Simulation summary

1. defect chalcopyrite Al2CdTe4: PET-OMAD-S (machine-learned potential) Voigt–Reuss–Hill shear modulus 17.85 GPa, isotropic Young's modulus in the Voigt–Reuss–Hill (VRH) scheme 44.42 GPa, c11 42.42 GPa, c12 17.60 GPa, c13 23.81 GPa, c33 47.60 GPa
2. rhombohedral AlCuNiSr (space group R3m): DFT (PBEsol) (remark: without LO-TO splitting) highest optical phonon frequency at Γ 345 cm⁻¹
3. AgCuIn2Se3S (space group P1): DFT (PBEsol) V/N 24.7 Å³/atom
4. B19 TiPd (space group Pmma): MACE-MPA-0 (machine-learned potential) lowest zone-center optical phonon frequency (negative if imaginary) 76.14 cm⁻¹